DFT results

* AlBaHSn (P3m1, No. 156): r2SCAN+rVV10 (remark: doubtful: it includes the strain energy of another functional's geometry) ΔH$_f$ -0.64 eV per atom
* BaPb$_3$ (R$\bar{3}$m, No. 166): PET-OMAD-S (machine-learned potential) ΔH$_f$ -0.41 eV per atom; vs observed: formation enthalpy = -42 kcal/mol (298 K)
* AlN$_2$Ta (P3m1, No. 156): r2SCAN ΔH$_f$ -1.04 eV per atom
* orthorhombic iron disilicide: HSE06 (remark: doubtful: it includes the strain energy of another functional's geometry) ΔH$_f$ -0.07 eV per atom; vs observed: formation enthalpy = -81.2 kJ/mol (298 K)
* Al$_2$Ca$_4$N (I4$_1$/amd, No. 141): r2SCAN ΔH$_f$ -0.58 eV per atom
* MnNi$_6$Sc$_4$Ti (P$\bar{3}$m1, No. 164): LDA (remark: doubtful: it includes the strain energy of another functional's geometry) ΔH$_f$ -0.44 eV per atom
* AgF$_4$Li$_3$Pb$_4$Te$_4$ (I$\bar{4}$2m, No. 121): vdW-DF-cx (remark: doubtful: it includes the strain energy of another functional's geometry) ΔH$_f$ -1.33 eV per atom
* Ge$_2$Mo$_3$Si$_4$ (C2, No. 5): MACE-MPA-0 (machine-learned potential) ΔH$_f$ -0.33 eV per atom
* MoS$_4$Ti (P$\bar{6}$m2, No. 187): MS2 (remark: doubtful: it includes the strain energy of another functional's geometry) ΔH$_f$ -1.05 eV per atom
* PdS$_8$Ti$_4$ (I$\bar{4}$m2, No. 119): vdW-DF (remark: doubtful: it includes the strain energy of another functional's geometry) ΔH$_f$ -1.39 eV per atom
* C$_6$Ca (R$\bar{3}$m, No. 166): r2SCAN+D3(BJ) ΔH$_f$ -0.15 eV per atom
* Zn2TaN3 (C2/m): PBEsol ΔH$_f$ -0.40 eV per atom
* Mo$_2$V$_3$ (R$\bar{3}$m, No. 166): r2SCAN+SOC ΔH$_f$ -0.12 eV per atom
* Ga$_4$GeLaRhSi (P4mm, No. 99): SCAN (remark: doubtful: it includes the strain energy of another functional's geometry) ΔH$_f$ -0.56 eV per atom
* Al$_6$As$_5$P (R3, No. 146): PBEsol ΔH$_f$ -0.45 eV per atom
* AgCu4 (C2/m): HSE06 (remark: doubtful: it includes the strain energy of another functional's geometry) ΔH$_f$ 0.07 eV per atom